Simulation summary

[r2SCAN] Zr2VCo2Cu (space group C2/m): DOS within ~0.4 eV of E_F = 1.005 states/eV per atom, VRH shear modulus G = 71.14 GPa, Young's modulus (Voigt–Reuss–Hill average) = 187.4 GPa, mixing energy relative to Zr2VCo3 and Zr2VCu3 in the R-3m structure = 38.11 meV per atom, ν_VRH = 0.317, polycrystalline longitudinal sound velocity = 5.790 km/s
[r2SCAN] MgNiSi3 (space group I4mm), neutral Si-on-Mg antisite, 25-atom cell: DOS within ~0.4 eV of E_F = 0.269 states/eV per atom
[r2SCAN] CaPtSb (space group Pnma): DOS within ~0.4 eV of E_F = 0.381 states/eV per atom
[LDA+U] ZnCuO2 (space group P4/mmm): DOS within ~0.4 eV of E_F = 0.373 states/eV per atom
[r2SCAN+SOC] Au5Ag7 (space group Pmm2), neutral vacancy on the silver sublattice (site 4 of 5), 36-atom supercell: DOS within ~0.4 eV of E_F = 0.273 states/eV per atom
[HSE06] Ti5NbNi6Ag3 (space group Cmmm), dopant pair: middle: DOS within ~0.4 eV of E_F = 0.553 states/eV per atom
[r2SCAN+rVV10] WTiO4 (space group Pmc21): DOS within ~0.4 eV of E_F = 0.463 states/eV per atom
[r2SCAN] TiInSn (space group P21/m): DOS within ~0.4 eV of E_F = 0.533 states/eV per atom
[r2SCAN] Sc4Sb2PS (space group P2/m), neutral Sb vacancy (site 1 of 2), 32-atom cell: DOS within ~0.4 eV of E_F = 0.406 states/eV per atom
[HSE06] SrCa2In2Ge (space group Cmcm), neutral vacancy on the germanium sublattice, 36-atom supercell: DOS within ~0.4 eV of E_F = 0.362 states/eV per atom
[HSE06] MnRe5Cd2Ge4 (space group Cmmm) (remark: not the ground state): DOS within ~0.4 eV of E_F = 0.391 states/eV per atom, spin polarisation of the electronic states near the Fermi level = -10.06 %, VRH shear modulus G = 84.75 GPa, Young's modulus (Voigt–Reuss–Hill average) = 217.5 GPa, largest local magnetic moment (spin contribution) = 4.142 Bohr magnetons, ν_VRH = 0.283
[HSEsol] TiAuIn2 (space group P4/mmm), cadmium-for-indium substitution, on 1 of 16 sublattice sites: DOS within ~0.4 eV of E_F = 0.448 states/eV per atom